Calculated properties

With DFT-r2SCAN, we obtain for Ti3BC [P21/m] (nonmagnetic calculation) a formation energy of -0.8 eV per atom.

With r2SCAN+rVV10, we obtain for PdCrSe3 [P-31m] a formation energy of -0.5 eV per atom.